Computed values

AlCo₃Y₂Ge₄ in P-4m2; optB88-vdW; density of states within about 0.4 eV of the Fermi energy 0.680 states/eV per atom; near-E_F spin polarization -5.63 %; largest on-site spin moment 0.233 Bohr magnetons